Simulation summary

diamond-cubic Ge (Fd-3m), Sb on Ge's site next to a vacancy of Ge, in its lowest form at each charge; DFT-r2SCAN; lowest principal elastic dipole moment at charge 0 (positive sign: defect expands the lattice) -11.5 eV; median of the three elastic dipole tensor eigenvalues for the defect with charge 0 (positive when the crystal tends to expand) -2.3 eV; P_1 in the 0 charge state (elastic dipole principal values ordered P_1 ≥ P_2 ≥ P_3, positive for dilatation of the crystal) 2.5 eV
β-Ga2O3 (C2/m), N on O's site next to S on O's site, in its lowest form at each charge; DFT-r2SCAN (remark: not checked against measurements); lowest eigenvalue of the elastic dipole tensor in charge state -1, with the Fermi level at the VBM (positive for lattice expansion) 14.6 eV; intermediate principal double-force moment of the defect (elastic dipole, positive = expansive), charge -1, Fermi level at the top of the valence band 15.4 eV; P_max(q = -1, E_F = E_VBM), largest eigenvalue of the elastic dipole tensor (positive = expansion) 20.6 eV